{"compound": "TiMnFeSi", "space_group": "F-43m", "method": "r2SCAN + SOC", "spin contribution to the magnetization [T]": 0.25}
{"compound": "Sc6Mn2Ga", "space_group": "Immm", "method": "r2SCAN + SOC", "spin contribution to the magnetization [T]": 0.25}